* clean Ru(0001) surface, tricarbonyl(trimethylenemethane)ruthenium adsorbed on a full inhibitor layer of phenol (bound by phenol → C6H5O* + ½ H2; 2.5 per nm²), less one molecule per cell,, 1.57 nm² supercell: r2SCAN+rVV10 shortest C–Ru distance between the molecule and the surface (C in the molecule, Ru in the surface) 1.95 Å, height of the precursor Ru atom above the topmost heavy atom of the undisturbed layer 0.1 Å, net Bader charge of the adsorbed molecule -1.42 e